Calculations on Bi2MgMnO6 [R3] with r2SCAN+U yield an elastic constant C15 of -9.8 GPa.

Calculations on Mn5Ga2B2 [Cmce] with r2SCAN yield an enthalpy of formation of -0.23 eV per atom.

Calculations on Ni(NH3)4(SCN)2 [C2/m] with r2SCAN+rVV10 shifted to the HSE06 gap yield a long-wavelength refractive index of 1.71, a high-frequency dielectric constant of 2.94, a n(589 nm) of 1.74, a long-wavelength birefringence of 0.377, a double refraction for 589 nm light of 0.408 and a Vd of 35.

With r2SCAN+rVV10, we obtain for PaOSeCl [R3m] an average Bader charge of Pa of 2.60 e, an average Bader charge of O of -1.19 e, an average Bader charge of Se of -0.77 e and an average Bader charge of Cl of -0.64 e.